Simulation summary

| crystal | symmetry | theory | bulk modulus [GPa] |
|---|---|---|---|
| triclinic GdBiV$_5$O$_{14}$(PO$_4$) | P1, #1 | DFT (r2SCAN) | 30 |
| SrBe4O5 | Cmm2 | DFT (r2SCAN) | 116 |